At the r2SCAN+rVV10 level, the (010) surface of orthorhombic InTe3 (space group Cmcm, No. 63) shows an E_vac − EF of 4.88 eV.
According to r2SCAN, TmPt3 (space group Pm-3m) has an elastic shear modulus of 84 GPa and a Young's modulus of 221 GPa.